Simulation summary

DFT (PBE) gives InGaTe2 [I222] (-2% biaxial strain in the (010) plane) a d_max from Ga to its first coordination shell of 3.578 Å and an ε⊥ (normal to the (010) plane) of 1.675 %.